Calculated properties

According to transition-state theory on HSE06-D3(BJ)//r²SCAN+rVV10, tricarbonyl(trimethylenemethane)ruthenium adsorbed on (101) face of α-cristobalite (SiO₂) bearing 4.9 chlorine atoms per square nanometer (slab cell with a surface area of 1.63 nm²) (remark: not checked against measurements) has a log10[k_des,mol (s⁻¹)] at 150 °C of 12.6. At the transition-state theory on r²SCAN+rVV10 level, tricarbonyl(2,3-dimethylbutadiene)ruthenium adsorbed on a full inhibitor layer of butanethiol (bound by BuSH → C4H9S* + ½ H2; 6.1 per nm²), less one molecule per cell, on clean (111) facet of Cu (slab cell with a surface area of 1.48 nm²) (remark: not checked against measurements; with estimated vibrations) shows a log10[k_des,mol (s⁻¹)] at 150 °C of 12.5. According to transition-state theory on rev-vdW-DF2//r²SCAN+rVV10, tricarbonyl(trimethylenemethane)ruthenium adsorbed on a full inhibitor layer of trichloro(propyl)silane (bound by Si(nPr)Cl3 + H* → SiC3H7Cl2* + HCl; 2.6 per nm²) on amorphous Si₃N₄ with surface densities of 4.3 NH₂ and 4.3 NH per nm² (slab cell with a surface area of 1.16 nm²) (remark: not checked against measurements; one patch of a glass that a learned potential made; the slab has a lower form; with estimated vibrations) has a log10[k_des,mol (s⁻¹)] at 150 °C of 12.3. According to transition-state theory on optB88-vdW//r²SCAN+rVV10, methoxo(methyl)bis(methylcyclopentadienyl)hafnium adsorbed on a full inhibitor layer of butanethiol (bound by BuSH → C4H9S* + ½ H2; 5.7 per nm²) on clean (0001) facet of Ru (slab cell with a surface area of 1.57 nm²) (remark: not checked against measurements; with estimated vibrations) has a log10[k_des,mol (s⁻¹)] at 150 °C of 10.2, a log10[k_des,mol (s⁻¹)] at 250 °C of 11.9 and a log10[k_des,mol (s⁻¹)] at 350 °C of 13.0. At the transition-state theory on ωB97M-V//r²SCAN+rVV10 level, a full inhibitor layer of N,N-dimethylaniline (bound by PhNMe2 → PhNMe2*) on amorphous Al₂O₃ surface bearing 7.2 OH groups per nm² (1.11 nm² slab cell, inhibitor loading 0.9 molecules/nm²) (remark: r2SCAN+rVV10 missed its lab check on layers' densities and losses; another form might fill its gaps; one patch of a glass that a learned potential made; the slab has a lower form; this layer may not form) shows a log10[k_des,mol (s⁻¹)] at 150 °C of 2.2, a log10[k_des,mol (s⁻¹)] at 250 °C of 5.5, a log10[k_des,mol (s⁻¹)] at 350 °C of 7.7 and a log10[k_des,mol (s⁻¹)] at 450 °C of 9.3. According to transition-state theory on ωB97M-V//r²SCAN+rVV10, an inhibitor layer of pyridine (bound by pyridine → pyridine*) on amorphous HfO2 with 6.7 OH per nm² (1.19 nm² cell, 0.8 molecules per nm²) (remark: r2SCAN+rVV10 missed its lab check on layers' densities and losses; one patch of a glass that a learned potential made; this layer may not form) has a log10[k_des,mol (s⁻¹)] at 150 °C of 1.0, a log10[k_des,mol (s⁻¹)] at 250 °C of 4.1, a log10[k_des,mol (s⁻¹)] at 350 °C of 6.2 and a log10[k_des,mol (s⁻¹)] at 450 °C of 7.6. At the transition-state theory on optB88-vdW//r²SCAN+rVV10 level, bis(ethylbenzene)molybdenum adsorbed on a full inhibitor layer of acetic acid (bound by AcOH → C2H3O2* + ½ H2; 5.6 per nm²) on pristine (100) surface of TiN (slab cell with a surface area of 1.78 nm²) (remark: not checked against measurements; with estimated vibrations) shows a log10[k_des,mol (s⁻¹)] at 150 °C of 11.0 and a log10[k_des,mol (s⁻¹)] at 250 °C of 12.4. According to transition-state theory on r²SCAN+rVV10, Mo(CO)6 adsorbed on a full inhibitor layer of iodoethane (bound by EtI → C2H4* + I* + ½ H2; 2.7 per nm²) on clean (110) facet of W (slab cell with a surface area of 1.48 nm²) (remark: not checked against measurements; with estimated vibrations) has a log10[k_des,mol (s⁻¹)] at 150 °C of 12.2.